First-principles data

Compound & Symmetry & System & Functional & Remark & Result \\
\hline
InAlS3 & Cmc21 & sheet, 3 layers & HISS & - & calculated min. direct gap 3.746 eV \\
V$_2$Se & P4/nmm, No. 129 & Te$_{\mathrm{Se}}$ center, 1 in 8 & rVV10 & - & DOS within ~0.4 eV of E$_F$ 0.849 states/eV per atom \\
Ti6In2N & P-3m1 & (10-10) surface, 5.1 Å film & HSE06 & doubtful: it includes the strain energy of another functional's geometry & surface energy 1.73 J/m^2 \\
MoTlOI$_4$ & C2, No. 5 & - & HSE06 & not the ground state & calculated bandgap 0.89 eV \\